triclinic Ag₂GaBSe₃S (P1) / r²SCAN / hole mass (harmonic mean over directions): 0.760 m_e / highest zone-centre vibration of the computed cell: 596.0 cm⁻¹ / energy of mixing from Ag2GaBS4 and Ag2GaBSe4 in the I-4 structure: 0.892 meV/atom
orthorhombic WAlSeS₃ (Amm2) / SevenNet-l3i5 (machine-learned potential) / highest zone-centre vibration of the computed cell: 446.5 cm⁻¹
trigonal ordered Mg₀.₅Cd₀.₅S₀.₅Te₀.₅ (P3m1), -0.5% uniaxial strain parallel to [0001] / revTPSS / volume: 29.3 Å³ per atom
cubic CaYAgZn (F4̄3m) / GGA-PBEsol / calculated band gap: 0.00 eV